Task: estimate the transition-state theory on rev-vdW-DF2//r²SCAN+rVV10 (no better than guessing on published processes) result for the initial uptake of tricarbonyl(trimethylenemethane)ruthenium after the inhibitor pyridine (100 Pa; a full layer wherever it stays) on bare (001)-oriented C54 TiSi2 compared to amorphous SiO2 having 4.1 OH sites per square nanometer (partial pressure of the precursor: 10 Pa) (remark: this method missed its lab check on sticking probabilities; first steps on ideal surfaces, not a film's selectivity; one patch of a glass that a learned potential made; the reference surface relaxed to a lower form; the slab has a lower form; this approach missed its lab check on selectivity; uptake on TiSi2(001) is rough).
Answer: decades of uptake selectivity, TiSi2(001) over SiO2, at 150 °C -21.4